DFT results

[r²SCAN] amorphous mixed oxide of indium, gallium and zinc in the atomic proportions 10:1:1, O atom (bonded to 4 In; 3.38 Å from the defect) at interstitial H (charge -1; as a hydroxyl; nearest metals In at 2.7 Å, In at 2.8 Å, Zn at 2.9 Å, In at 3.2 Å and In at 3.3 Å) (remark: not checked against measurements; a learned potential made the glass; it may ionize in a larger cell; metals trap two of the electrons, and in HSE06 such forms are almost never as stable as charge +1; without the cell's charged background, about 0.2 eV higher per unit of positive charge; with the core hole its sign may differ): initial-state chemical shift of the O 1s binding energy from its mean in the defect-free film = -0.09 eV, initial-state O 1s core-level binding energy shift relative to the same atom in the defect-free structure = -0.06 eV
[PBEsol on r2SCAN geometries] added Bi atom in a-W₃₉Si₂₃N₃₈, relaxed from the largest voids, mean over sites (remark: not checked against measurements; a learned potential made the glass; an estimate, as the glass settled further at some sites; the glass settled further at some sites): E_sol (ref. bulk Bi) = 1.71 eV
[ωB97X-D3(BJ)] reactant complex (RC) of the protolysis Al(CH₃)₂(OH)(g) + H₂O(g) → Al(CH₃)(OH)₂(g) + CH₄(g), singlet: r(Al–C) of the scissile bond = 1.96 Å, MBO of the Al–C bond that breaks in the reaction = 1.05, r(H–O) of the scissile bond = 0.97 Å, MBO of the H–O bond that breaks in the reaction = 0.95, Al-O internuclear distance for the bond formed in going from reactants to products = 2.03 Å, Mayer bond order of the new Al–O bond made by the reaction = 0.46
[r2SCAN+rVV10] amorphous InGaZnO₄ with a surface OH density of 6.9 nm⁻², band of the O-H stretch of OH bonded to Ga (one mode per cell) at the reacting site before the step O-H* + O-ZnEt* → (O)2Zn* + C2H6 (earlier: ZnEt2 binds at O-H and loses Et as C2H6), 1.2 nm² cell (remark: such values missed their lab check in r2SCAN+rVV10; one small patch, and a learned potential made the glass): vibrational frequency in the harmonic approximation = 3812 cm^-1, anharmonic frequency (Morse estimate) = 3626 cm^-1, harmonic wavenumber with deuterium substituted for hydrogen = 2775 cm^-1
[harmonic transition-state theory on optB88-vdW//rev-vdW-DF2] *CHNH₂ → *CHNH + *H on the Al/Ru-terminated RuAl(110) facet (remark: the same calculation in rev-vdW-DF2 missed its lab check on barriers): base-10 logarithm of the forward reaction rate constant in s⁻¹ at 200 °C = 4.4, base-10 logarithm of the forward reaction rate constant in s⁻¹ at 300 °C = 6.0, base-10 logarithm of the forward reaction rate constant in s⁻¹ at 400 °C = 7.1, lg(k_rev/s⁻¹) at 300 °C, site-normalised, unit coverages = -0.9
[rev-vdW-DF2] β-Si₃N₄(0001) with 6.0 NH₂/nm² and 6.0 NH/nm², band of the bend of NH bonded to two Si (the 3rd highest in wavenumber of 3 such; one mode per cell) at the reacting site after the step N-H* + HfBr4 → N-HfBr3* + HBr, 1.5 nm² cell (remark: not checked against measurements; the product may have lower forms): infrared band strength per cell for out-of-plane polarisation = 2.6 km/mol
[harmonic transition-state theory on RPBE//rev-vdW-DF2] CH₄* → CH₃* + H* on Mo(321) precovered with 7.2 × 10¹⁴ CH₃ cm⁻², 1.11 nm² cell (remark: the search may have missed a lower arrangement of the layer): base-10 logarithm of the forward reaction rate constant in s⁻¹ at 200 °C = -5.2, base-10 logarithm of the forward reaction rate constant in s⁻¹ at 300 °C = -2.5, base-10 logarithm of the forward reaction rate constant in s⁻¹ at 400 °C = -0.6, lg(k_rev/s⁻¹) at 300 °C, site-normalised, unit coverages = 1.4, log₁₀ of the reaction probability per gas-surface collision at 300 °C, without blocking by the layer = -16.4
[DD-PBE0 on HSE06 geometries] cubic Y2O3 (space group Ia-3), Ge on Y's site next to interstitial O, charge +2, spin 1/2, on the Y site with 6 O at a mean 2.28 Å, about C1 symmetry, nucleus: Ge with 5 O at 1.80 to 1.97 Å, part of the defect, 3.09 Å from the atom with the most spin (remark: the isotropic part lacks core polarization): isotropic ⁷³Ge hyperfine constant = 1.10 MHz, ⁷³Ge dipolar hyperfine constant T (A∥ = a_iso + 2T) = -0.06 MHz
[PBEsol on rescaled r2SCAN geometries] hafnium diboride (HfB₂) (space group P6/mmm), bound Cl–vacancy pair, with the vacancy on the Hf site,, Cl next to 4 B and 2 Hf (remark: not checked against measurements): binding energy Eb between the vacancy and the Cl interstitial (zero-point vibrations omitted, positive if binding is favourable) = 7.85 eV, zero-point-corrected vacancy binding energy E_bind of interstitial Cl (ZPE from r2SCAN, positive when binding is favorable) = 7.90 eV
[optB88-vdW on rev-vdW-DF2 geometries] bare Cu(110), ordered monolayer of the carboxylic acid C5H10O2 (R-COOH → RCOO* + ½ H2, R = butyl), 5.58 molecules per nm², 1 per cell (remark: not checked against measurements; noisy by about 0.05 eV): substrate workfunction (WF) before SAM deposition = 4.75 eV
[rev-vdW-DF2] lone strontium adatom on suspended monolayer 1H-TaS₂ with one oxygen dopant replacing an S atom of the upper face, where it lands from above (remark: the same calculation in r2SCAN+rVV10 missed its lab check): out-of-plane position relative to the sheet centre plane = 3.10 Å
[r2SCAN+rVV10 on rescaled r2SCAN geometries] ditantalum nitride (Ta₂N) (space group P3̄1m), S hopping between interstitial positions, at rest S takes a site of N and pushes that atom out (remark: not checked against measurements; the lowest interstitial has a host atom off its site, which may take a high barrier to reach; in the undisturbed crystal it would dissolve less, bind to vacancies more strongly and perhaps move faster; reaching this path from the most stable site may cost more): activation barrier for 3D migration neglecting zero-point vibrational energy = 3.17 eV, Em for 3D diffusion (incl. r2SCAN ZPE) = 3.15 eV
[r2SCAN on PBEsol geometries] a-Ni₄₈Al₁₂C₄₀, melt-quenched (remark: some light atoms bonded to each other; not fully relaxed; a learned potential made the glass): approximate fractional Ni character of the projected DOS at εF = 84 %, approximate fractional Al character of the projected DOS at εF = 2 %, approximate fractional C character of the projected DOS at εF = 14 %
[PBEsol on HSE06 geometries] sinoite (disilicon dinitride oxide), pair made of substitutional Al on the Si site and substitutional B on the Si site, charge -1, spin 1/2, about C1 symmetry: spin population summed over all Al atoms = 0.00 electrons, spin population summed over all B atoms = -0.01 electrons, spin population summed over all N atoms = 0.87 electrons, spin population summed over all O atoms = 0.12 electrons, spin population summed over all Si atoms = 0.02 electrons
[PBEsol on HSE06 geometries] 4H-SiC (space group P63mc), Be on Si's site next to Mg on Si's site, 4H polytype, charge 0, spin 1, on the hexagonal site of Si and the hexagonal site of Si, about C1 symmetry, nucleus: C with 3 Si at 1.86 to 1.90 Å, 5.52 Å from the atom with the most spin (remark: may be spin-contaminated): isotropic HFCC for ¹³C = -1.49 MHz, ¹³C anisotropic hyperfine parameter b (A∥ = a + 2b) = -1.10 MHz, spin-up minus spin-down electron count in the atom's Voronoi cell = -0.016 electrons
[r2SCAN ΔSCF on r2SCAN+rVV10 geometries] HfO₂(1̄11) (monoclinic, hydroxylated, 2.3 terminal OH nm⁻² + 2.3 bridging OH nm⁻²), Cl atom (bonded to W, and to Hf of the surface; one of 3 alike) of intact adsorbed WCl6, coverage 0.76 per nm² (remark: not checked against measurements; at best metastable, as a reacted form is lower; a bond of the surface opens): ΔBE(Cl 2p3/2) vs. Cl bonded to W in WCl₆(g) = -1.77 eV, initial-state contribution to the chlorine 2p3/2 chemical shift from chlorine bonded to tungsten in WCl₆ vapour = -0.76 eV, Cl 2p3/2 BE shift due to final-state effects, referenced to Cl bound to W in WCl₆ vapor = -1.01 eV